Simulation summary

Crystal	Space group	Case	Method	Remark	Result
two-atom system of uncharged Co and Zr in free space	-	lowest electronic state found, head-on collision, by centre-of-mass energy	scalar-relativistic MP2	not checked against measurements	distance of closest approach (at 300 eV) 0.794 Å; distance of closest approach (at 1000 eV) 0.595 Å; distance of closest approach (at 3000 eV) 0.4144 Å
beta-silicon nitride	#176	Ta atom occupying a Si lattice site, in its lowest form at each charge	DD-r2SCAN	not checked against measurements	transition level above valence band (+1/0) 3.60 eV; pressure coefficient of the transition level's height above the valence band (+1/0) 8 meV/GPa; pressure coefficient of the transition level's depth below the conduction band (+1/0) 6 meV/GPa
reaction Ru(acac)2(CO)* → Ru(acac)2* + CO* on Ru(10-11)	-	acac: acetylacetonate	rev-vdW-DF2	this method missed its lab check; an earlier saddle may be higher; no saddle was found on the path	energy of the proposed path's top above the adsorbed reactant 0.22 eV
interstitial O near the interface of amorphous Al2O3 on amorphous InGaZnO4	-	2.3 Å into the amorphous InGaZnO4 from interface 1, bonded to 2 O at charge +2, bonded to 2 Ga + 1 Zn at charge -2	r²SCAN	one site in one model; a metastable level in HSE06; the glass itself may hold the carrier; includes a wider rearrangement of the stack; the same calculation in HSE06 missed its lab check	transition level above valence band of amorphous InGaZnO4 (+2/+1) 0.13 eV
RuAl(110) (clean surface)	-	C atom (in C2H6N; bonded to 3 H and N) of reacted Sn(NMe2)4 (split into C6H18N3Sn (on Al and Ru) and C2H6N (on Al and Ru)), coverage 1.00 per nm²	r2SCAN ΔSCF on r2SCAN+rVV10 geometries	not checked against measurements; other products may be lower	core-level C 1s binding-energy shift (relative to C bonded to 3 H and N in gaseous Sn(NMe2)4, after adding the adsorbate-free surface's work function) -1.09 eV; initial-state part of the C 1s shift (relative to C bonded to 3 H and N in gaseous Sn(NMe2)4, after adding the adsorbate-free surface's work function) 1.15 eV; final-state (screening) part of the C 1s shift (relative to C bonded to 3 H and N in gaseous Sn(NMe2)4, after adding the adsorbate-free surface's work function) -2.24 eV
bare (110) face of tungsten	-	reaction Mo(PhEt)2 → C16H19Mo* + H* (by C-H scission; Mo(PhEt)2 = bis(ethylbenzene)molybdenum), 1.13 nm² cell	RPBE//r2SCAN+rVV10	r2SCAN+rVV10 missed its lab check on barriers; a lower, reacted state exists; crowded by its periodic images; the adsorbed molecule has a nearly broken bond	activation barrier (from the adsorbed state) 1.10 eV
a free-standing (-111) film of 6 cation layers cut from monoclinic (P21/c) HfO2	-	bare, doped with 2 Lu for Hf and 1 O vacancy per 44 Å² cell, dopants in the second cation layer	one-shot HSE06 on r2SCAN+rVV10 orbitals and geometries	the same calculation in r2SCAN+rVV10 missed its lab check	segregation energy from the film's middle (negative if favorable) -0.149 eV per Lu
decomposition of surface-bound CH3CH(CH3)NCHCNC(CH2)CH3 to surface-bound CH3CH(CH3)NCHCNC(CH2)CH2 and hydrogen adatom on Ni(111)	-	-	harmonic transition-state theory on rev-vdW-DF2	this method missed its lab check on barriers	log10 of the forward rate constant in s⁻¹ (200 °C) 8.2; log10 of the forward rate constant in s⁻¹ (300 °C) 9.0; log10 of the forward rate constant in s⁻¹ (400 °C) 9.5; log10 of the backward rate constant in s⁻¹ (300 °C, per site at unit coverages) 7.5
monoclinic zirconium dioxide	#14	La atom occupying a Zr lattice site, charge 0, spin 1/2, about C1 symmetry, nucleus: Zr with 7 O at 2.03 to 2.47 Å, 2.05 Å from the atom with the most spin	PBEsol on HSE06 geometries	a lower, rearranged state exists; the isotropic part lacks core polarization	axial ⁹¹Zr hyperfine coupling b (A∥ = a + 2b) 0.60 MHz
adsorbed CH3C(CH2)OH on Cu(111)	-	-	r2SCAN+rVV10//rev-vdW-DF2	the same calculation in rev-vdW-DF2 missed its lab check	adsorption energy (negative if bound) -0.83 eV; formation energy (against CH4(g), H2O(g) and H2(g)) 2.90 eV
the gas-phase protolysis ZnCl2 + H2O2 → Zn(OOH)Cl + HCl	-	-	collision-limit rate theory on r2SCAN-D4//ωB97X-D3(BJ)	the same calculation in ωB97M-V missed its lab check on rates; no saddle was found, and the real rate may be far lower	log10 of an upper bound on the rate constant in cm³ molecule⁻¹ s⁻¹ (100 °C, high-pressure limit) -20.5; log10 of an upper bound on the rate constant in cm³ molecule⁻¹ s⁻¹ (200 °C, high-pressure limit) -17.9; log10 of an upper bound on the rate constant in cm³ molecule⁻¹ s⁻¹ (300 °C, high-pressure limit) -16.3; log10 of an upper bound on the rate constant in cm³ molecule⁻¹ s⁻¹ (400 °C, high-pressure limit) -15.1
NbCl5/Si(100)-(2×1)-H (one H bonded to each dimer atom)	-	coverage 0.85 per nm², intact	rev-vdW-DF2//r2SCAN+rVV10	not checked against measurements	adsorption energy (negative if bound) -0.70 eV
monoclinic gallium(III) oxide	-	C atom occupying an O lattice site, charge 0, at a 3-fold site of O, Cs symmetry, local vibrational mode: the only one	PBEsol at r2SCAN's lattice	its lab check passed, but had no case like this; may lie within the host's longitudinal optical band	harmonic wavenumber 803 cm-1
gaseous InH(SMe)	-	name: hydrido(methanethiolato)indium	ωB97M-V//ωB97X-D3(BJ)	not checked against measurements	adiabatic electron affinity 1.93 eV
vacant O site in a stack of (010)-oriented monoclinic ZrO2 between TiN(001) contacts with 5.5×10¹⁴ more O atoms per cm²	-	4.6 Å from the electrode's outer plane at interface 2, in the monoclinic ZrO2, at a site bonded to 4 Zr, 9.2×10¹³ per cm²	HSE	one site in one model; only metastable here; not checked against measurements	formation energy at the electrode's Fermi level (against O2 molecules) 5.82 eV; scavenging energy to move this site's O into the electrode (negative if favourable) (on an inner site of the electrode's N, which is pushed towards the interface or into it) 4.90 eV; scavenging energy to move this site's O into the electrode (negative if favourable) (in a vacancy of N that the electrode already has) 1.36 eV; energy to move this site's O to the nearer interface (negative if favourable) 4.21 eV
gas-phase dissociation IrCp(PMe3) → IrCp + PMe3	-	-	B2GP-PLYP-D3(BJ)//ωB97X-D3(BJ)	not checked against measurements	bond dissociation energy at 0 K 3.13 eV